With MACE-MPA-0 (machine-learned potential), we obtain for Mg6Au2Pd in P-3m1 (remark: without LO-TO splitting) a highest-frequency Γ mode without LO–TO splitting of 273 cm^-1.
Calculations on Ge5C in P21 with MS-B86bl yield a calculated VBM–CBM gap of 0.00 eV.
Calculations on the Mo-W-Al compound Mo4W3Al in Pmmm with HSE06 yield a calculated VBM–CBM gap of 0.00 eV.
Calculations on the Ba-Zn compound BaZn in Cmcm with WC yield a density of electronic states g(E) within roughly 0.2 eV on either side of the Fermi level of 0.854 states/eV per atom and an average vF of 3.067 10⁵ m/s.
With HSE06, we obtain for Nb6CN5 in Amm2 an enthalpy of formation of -1.15 eV/atom.
With PBEsol, we obtain for Al4CSO3 in Cmc21 an average high-frequency dielectric constant of 4.125 and an orientationally averaged refractive index in the long-wavelength limit of 2.031.
Calculations on rock-salt AgCl (-1.6% axial strain in the [111] direction) with PET-OMAD-S (machine-learned potential) yield a strain energy of 0.246 meV per atom and a uniaxial stress σ (positive in tension) of -0.228 GPa.
Calculations on the calcium zinc cadmium arsenide Ca4ZnCdAs4 in Cm with r²SCAN+D3(BJ) yield an average high-frequency dielectric constant of 9.193 and an orientationally averaged refractive index in the long-wavelength limit of 3.032.
Calculations on the Ti-Ru-Au compound Ti3Ru2Au in P4/mmm with HSE06 yield a calculated VBM–CBM gap of 0.00 eV.
With SevenNet-0 (machine-learned potential), we obtain for Al2GeSe in I-42d an elastic stiffness coefficient c44 of 20.33 GPa, a Hill-averaged Poisson ratio of 0.340, a polycrystalline longitudinal sound velocity of 4.455 km s⁻¹, an aggregate shear-wave velocity VS of 2.192 km s⁻¹ and a ΘD (elastic) of 254.8 K.
With LDA, we obtain for the Mg-Ti-Ir-In compound MgTiIrIn in F-43m (remark: without LO-TO splitting) a highest-frequency Γ mode without LO–TO splitting of 315 cm^-1.
With vdW-DF3-opt1, we obtain for rhombohedral S in R-3 (at 1 GPa) a frequency of the lowest Γ-point optical mode (negative values denote imaginary frequencies) of 120.0 cm^-1.
Calculations on the zirconium nickel phosphide ZrNi2P2 in I4/mmm ((100) biaxial strain, ε = -0.5%) with LDA yield a density of electronic states g(E) within roughly 0.2 eV on either side of the Fermi level of 0.373 states/eV per atom.
With r2SCAN, we obtain for Sc4CO in P2/m a mean atomic volume of 16.6 A^3/atom.
With HSE06, we obtain for TaHf2CN2 in I4mm a calculated VBM–CBM gap of 0.00 eV.
With SevenNet-0+D3(BJ) (machine-learned potential), we obtain for MoOBr2Cl2 in P1 (remark: doubtful) a mean atomic volume of 23.4 A^3/atom.